a-Sb30P8Te62 / r2SCAN+rVV10 (remark: a learned potential made the glass; this method failed its lab check; its conductivities tend to be low) / harmonic (Allen-Feldman) thermal conductivity at 600 K: 0.160 W/(m·K)
a-As7Se24S69 / r2SCAN with HSE06's shift (remark: a learned potential made the glass) / refractive index at a wavelength of 1550 nm: 2.217